{"formula": "gaseous Ta(O)H(OiPr)2", "case": "name: hydridodiisopropoxooxotantalum", "xc": "ωB97M-V//ωB97X-D3(BJ)", "O(2p) character of the hole left by vertical ionisation [%]": 69, "C(2p) character of the hole left by vertical ionisation [%]": 20, "H(1s) character of the hole left by vertical ionisation [%]": 8, "r.m.s. radius of the orbital that loses an electron on vertical ionisation [Å]": 2.5}
{"formula": "gaseous PdO2", "case": "name: palladium dioxide", "xc": "ωB97M-V//ωB97X-D3(BJ)", "remark": "a ground state's spin is unsure; spin-contaminated", "O(2p) character of the hole left by vertical ionisation [%]": 86, "Pd(4d) character of the hole left by vertical ionisation [%]": 13, "r.m.s. radius of the orbital that loses an electron on vertical ionisation [Å]": 1.2}
{"formula": "gaseous Mg(OH)(OEt)", "case": "name: ethoxo(hydroxo)magnesium", "xc": "ωB97M-V//ωB97X-D3(BJ)", "O(2p) character of the hole left by vertical ionisation [%]": 72, "H(1s) character of the hole left by vertical ionisation [%]": 18, "C(2p) character of the hole left by vertical ionisation [%]": 7, "r.m.s. radius of the orbital that loses an electron on vertical ionisation [Å]": 1.4}
{"formula": "gaseous In(OEt)", "case": "name: ethoxoindium", "xc": "ωB97M-V//ωB97X-D3(BJ)", "O(2p) character of the hole left by vertical ionisation [%]": 51, "In(5s) character of the hole left by vertical ionisation [%]": 24, "In(5p) character of the hole left by vertical ionisation [%]": 10, "C(2p) character of the hole left by vertical ionisation [%]": 8, "r.m.s. radius of the orbital that loses an electron on vertical ionisation [Å]": 2.0}
{"formula": "gaseous HOF", "case": "name: hypofluorous acid", "xc": "ωB97M-V//ωB97X-D3(BJ)", "O(2p) character of the hole left by vertical ionisation [%]": 73, "F(2p) character of the hole left by vertical ionisation [%]": 26, "r.m.s. radius of the orbital that loses an electron on vertical ionisation [Å]": 1.0}
{"formula": "gaseous VO2Cl", "case": "name: chlorodioxovanadium", "xc": "ωB97M-V//ωB97X-D3(BJ)", "O(2p) character of the hole left by vertical ionisation [%]": 95, "r.m.s. radius of the orbital that loses an electron on vertical ionisation [Å]": 1.6}
{"formula": "gaseous TeO2Cl", "case": "name: chlorodioxotellurium", "xc": "ωB97M-V//ωB97X-D3(BJ)", "O(2p) character of the hole left by vertical ionisation [%]": 84, "Cl(3p) character of the hole left by vertical ionisation [%]": 5, "Te(5p) character of the hole left by vertical ionisation [%]": 4, "r.m.s. radius of the orbital that loses an electron on vertical ionisation [Å]": 1.6}
{"formula": "gaseous Ge(O)Me2", "case": "name: dimethyloxogermanium", "xc": "ωB97M-V//ωB97X-D3(BJ)", "O(2p) character of the hole left by vertical ionisation [%]": 83, "C(2p) character of the hole left by vertical ionisation [%]": 12, "r.m.s. radius of the orbital that loses an electron on vertical ionisation [Å]": 1.4}
{"formula": "gaseous SiF3(OMe)", "case": "name: trifluoro(methoxy)silane", "xc": "ωB97M-V//ωB97X-D3(BJ)", "O(2p) character of the hole left by vertical ionisation [%]": 67, "H(1s) character of the hole left by vertical ionisation [%]": 15, "C(2p) character of the hole left by vertical ionisation [%]": 10, "F(2p) character of the hole left by vertical ionisation [%]": 5, "r.m.s. radius of the orbital that loses an electron on vertical ionisation [Å]": 1.4}
{"formula": "gaseous Ni(OMe)2", "case": "name: dimethoxonickel", "xc": "ωB97M-V//ωB97X-D3(BJ)", "remark": "spin-contaminated", "O(2p) character of the hole left by vertical ionisation [%]": 70, "Ni(3d) character of the hole left by vertical ionisation [%]": 15, "H(1s) character of the hole left by vertical ionisation [%]": 11, "r.m.s. radius of the orbital that loses an electron on vertical ionisation [Å]": 1.5}
{"formula": "gaseous TaO2H", "case": "name: hydridodioxotantalum", "xc": "ωB97M-V//ωB97X-D3(BJ)", "O(2p) character of the hole left by vertical ionisation [%]": 98, "r.m.s. radius of the orbital that loses an electron on vertical ionisation [Å]": 1.6}
{"formula": "gaseous FeOF", "case": "name: fluorooxoiron", "xc": "ωB97M-V//ωB97X-D3(BJ)", "remark": "a ground state's spin is unsure; spin-contaminated", "O(2p) character of the hole left by vertical ionisation [%]": 94, "Fe(3d) character of the hole left by vertical ionisation [%]": 4, "r.m.s. radius of the orbital that loses an electron on vertical ionisation [Å]": 1.0}
{"formula": "gaseous GeF4(thf)", "case": "name: tetrafluoro(tetrahydrofuran)germanium", "xc": "ωB97M-V//ωB97X-D3(BJ)", "O(2p) character of the hole left by vertical ionisation [%]": 59, "H(1s) character of the hole left by vertical ionisation [%]": 21, "C(2p) character of the hole left by vertical ionisation [%]": 14, "r.m.s. radius of the orbital that loses an electron on vertical ionisation [Å]": 1.6}
{"formula": "gaseous Pt(OH)2", "case": "name: dihydroxoplatinum", "xc": "ωB97M-V//ωB97X-D3(BJ)", "remark": "a ground state's spin is unsure; spin-contaminated", "O(2p) character of the hole left by vertical ionisation [%]": 56, "Pt(5d) character of the hole left by vertical ionisation [%]": 43, "r.m.s. radius of the orbital that loses an electron on vertical ionisation [Å]": 1.5}
{"formula": "gaseous As(OH)3", "case": "name: trihydroxyarsine", "xc": "ωB97M-V//ωB97X-D3(BJ)", "O(2p) character of the hole left by vertical ionisation [%]": 49, "As(4p) character of the hole left by vertical ionisation [%]": 26, "As(4s) character of the hole left by vertical ionisation [%]": 19, "r.m.s. radius of the orbital that loses an electron on vertical ionisation [Å]": 1.7}
{"formula": "gaseous SiO2", "case": "name: silicon dioxide", "xc": "ωB97M-V//ωB97X-D3(BJ)", "O(2p) character of the hole left by vertical ionisation [%]": 97, "r.m.s. radius of the orbital that loses an electron on vertical ionisation [Å]": 1.6}
{"formula": "gaseous AlOF", "case": "name: fluorooxoaluminium", "xc": "ωB97M-V//ωB97X-D3(BJ)", "O(2p) character of the hole left by vertical ionisation [%]": 88, "Al(3p) character of the hole left by vertical ionisation [%]": 9, "r.m.s. radius of the orbital that loses an electron on vertical ionisation [Å]": 1.0}
{"formula": "gaseous AsO2Cl", "case": "name: chlorodioxoarsenic", "xc": "ωB97M-V//ωB97X-D3(BJ)", "O(2p) character of the hole left by vertical ionisation [%]": 89, "Cl(3p) character of the hole left by vertical ionisation [%]": 8, "r.m.s. radius of the orbital that loses an electron on vertical ionisation [Å]": 1.4}
{"formula": "gaseous hfac", "case": "name: the neutral radical of the hexafluoroacetylacetonato ligand", "xc": "ωB97M-V//ωB97X-D3(BJ)", "O(2p) character of the hole left by vertical ionisation [%]": 73, "C(2p) character of the hole left by vertical ionisation [%]": 14, "F(2p) character of the hole left by vertical ionisation [%]": 6, "C(2s) character of the hole left by vertical ionisation [%]": 4, "r.m.s. radius of the orbital that loses an electron on vertical ionisation [Å]": 1.6}
{"formula": "gaseous In(O)Me", "case": "name: methyloxoindium", "xc": "ωB97M-V//ωB97X-D3(BJ)", "O(2p) character of the hole left by vertical ionisation [%]": 87, "In(5p) character of the hole left by vertical ionisation [%]": 10, "r.m.s. radius of the orbital that loses an electron on vertical ionisation [Å]": 1.1}
{"formula": "gaseous SiF4(thf)", "case": "name: tetrafluoro(tetrahydrofuran)silicon", "xc": "ωB97M-V//ωB97X-D3(BJ)", "O(2p) character of the hole left by vertical ionisation [%]": 63, "H(1s) character of the hole left by vertical ionisation [%]": 19, "C(2p) character of the hole left by vertical ionisation [%]": 13, "r.m.s. radius of the orbital that loses an electron on vertical ionisation [Å]": 1.5}
{"formula": "gaseous ZrF4(OMe2)", "case": "name: (dimethyl ether)tetrafluorozirconium", "xc": "ωB97M-V//ωB97X-D3(BJ)", "O(2p) character of the hole left by vertical ionisation [%]": 64, "H(1s) character of the hole left by vertical ionisation [%]": 21, "C(2p) character of the hole left by vertical ionisation [%]": 10, "r.m.s. radius of the orbital that loses an electron on vertical ionisation [Å]": 1.5}
{"formula": "gaseous ReO3Me", "case": "name: methyltrioxorhenium", "xc": "ωB97M-V//ωB97X-D3(BJ)", "O(2p) character of the hole left by vertical ionisation [%]": 98, "r.m.s. radius of the orbital that loses an electron on vertical ionisation [Å]": 1.6}
{"formula": "gaseous InF2(OH)", "case": "name: difluoro(hydroxo)indium", "xc": "ωB97M-V//ωB97X-D3(BJ)", "O(2p) character of the hole left by vertical ionisation [%]": 94, "r.m.s. radius of the orbital that loses an electron on vertical ionisation [Å]": 1.0}